DFT results

r²SCAN predicts that NiAl (CsCl-type) Σ9[11̄0](221) STGB with W on Ni sites (1.35 solute atoms per nm²) (remark: not checked against measurements; a lower structure may exist) has a ΔE_seg, most stable site, referenced to the like site in bulk NiAl (negative for binding) of -0.79 eV.